First-principles data

[DFT (PBEsol)] Ni₅Mn (Cmmm), compare: mixture: V_PBEsol = 10.65 Å^3/atom, E_form at the PBEsol level = -0.039 eV per atom, maximum local magnetic moment (PBEsol) = 2.96 Bohr magnetons
[DFT (PBEsol)] Ti2Ni3Si (P63/mmc), compare: mixture: V_PBEsol = 12.21 Å^3/atom, E_form at the PBEsol level = -0.671 eV per atom, maximum local magnetic moment (PBEsol) = 0.00 Bohr magnetons